When BaTiO3 [P63mc] is calculated with r²SCAN, the density is 5.67 g/cc and the atomisation energy per atom is 6.43 eV per atom. Experiment gives BaTiO3 (P4mm) a density of 6.01 g/cm³ (ceramic, sintered, made by direct writing, near full density).

We ran r²SCAN on NaNb2O6Rb [R3m] and found that its ΔH_f is -2.70 eV per atom.

When Cu2MnSb [R-3m] is calculated with r²SCAN, the magnetic moment is 0.00 μB/atom.

When Li2MgPb3 [P-3m1] is calculated with anisotropic Eliashberg theory in r²SCAN, the Tc within anisotropic Migdal-Eliashberg theory at the r2SCAN level is 3.1 K.

When In3Zr [I4/mmm] is calculated with r²SCAN, the density is 8.07 g/cc, the energy relative to competing phases is -13 meV per atom and the total DOS at the Fermi energy is 0.33 per eV per atom.

When Bi2PtSe4Te [P3m1] (temperature: 300) is calculated with r²SCAN+D4, the largest principal value of the lattice thermal conductivity tensor at room temperature from r²SCAN with van der Waals interactions is 6.6 W/m-K, the 300 K lattice thermal conductivity (LTC) in the lowest-κ direction from r2SCAN Boltzmann transport calculations is 0.44 W/m-K, the average LTC at room temperature excluding isotope scattering, from r2SCAN Boltzmann transport calculations is 4.65 W/m-K, the mean relative spectral width of the phonon modes at room temperature from Boltzmann transport theory at the r²SCAN level is 2.1 % and the phonon mean free path at which the normalized cumulative κ_L reaches 0.5 (BTE with r2SCAN, T = 300 K) is 40.2 nm.

When CdCs2Se4Zr [Fddd] is calculated with HSE, the theoretical energy gap is 3.32 eV.

When AsPdSb [P213] is calculated with r²SCAN, from the optical spectrum, the plasma frequency ω_p of the free electrons is 2.55 eV.

When BaCaCl8 [C2/m] is calculated with DD-RSH-CAM with spin-orbit coupling, the theoretical lowest direct band-to-band transition energy minus band gap in DD-RSH-CAM is 0.02 eV.

We ran r²SCAN+D4 on As2ClO4Y [P2/c] and found that its lowest zone-centre optical mode frequency is 86 cm⁻¹, its highest phonon frequency at Γ with the non-analytical term correction is 820 cm⁻¹ and its minimum principal static dielectric constant ε_s,min is 14.18.

When B2C4La [Pmma] is calculated with PBEsol, Reuss's bound at 300 K, the PBEsol-calculated K_Reuss at room temperature is 124.9 GPa.

We ran an independent-particle absorption spectrum (r²SCAN, shifted to HSE06's gap) on Ca2KS12Sr2Ta3 [I-42d] and found that its Δn at 589 nm is 0.051, its 589 nm refractive index is 2.29 and its theoretical blueshift of the optical absorption onset from the electronic band gap is 0.05 eV.